DFT results

| Compound | Space group | Case | Method | Remark | Isotropic ⁹¹Zr hyperfine coupling a [MHz] |
|---|---|---|---|---|---|
| ordered Hf₀.₅Zr₀.₅O₂ | Pc | complex of Y incorporated on the Zr sublattice and Y incorporated on the Zr sublattice (YZr–YZr), polar orthorhombic phase, Hf and Zr in alternate (001) planes, charge -1, spin 1/2, about C1 symmetry, nucleus: Zr with 7 O at 1.98 to 2.27 Å, 3.09 Å from the atom with the most spin | DD-PBE0 on HSE06 geometries | this charge is never the stable one; the isotropic part is numerically unsure by about 3 MHz; the isotropic part lacks core polarization | 2.45 |
| monoclinic ZrO2 | P21/c | Nb on Zr's site next to a vacancy of O, charge 0, spin 1/2, on the O site with 4 Zr at a mean 2.21 Å, about C1 symmetry, nucleus: Zr with 7 O at 2.05 to 2.27 Å, 3.57 Å from the atom with the most spin | PBEsol on HSE06 geometries | hardly checked against measurements for such a metal; the isotropic part is numerically unsure by about 3 MHz; the isotropic part lacks core polarization | -4.64 |